Simulation summary

According to PBE, Hf4C3N [Pm-3m] has a density of states N(E) averaged over approximately EF ± 0.4 eV of 0.178 states/eV per atom and a formation energy referenced to the Fm-3m phases of HfN and HfC of -58.58 meV per atom. According to PBE, Pt4CuAl10 [I4/mmm] has a density of states N(E) averaged over approximately EF ± 0.4 eV of 0.377 states/eV per atom. At the rSCAN level, Cu-site Pt (Pt(Cu)) in theta-Ga2Cu [P4/mmm] (-0.75% equibiaxial strain parallel to (001), Pt doping level 25%) shows a density of states N(E) averaged over approximately EF ± 0.4 eV of 0.245 states/eV per atom. According to PBEsol, Nb-site Ti (Ti(Nb)) in delta′-NbN [P63/mmc] (25% Ti substitution) has a density of states N(E) averaged over approximately EF ± 0.4 eV of 0.321 states/eV per atom.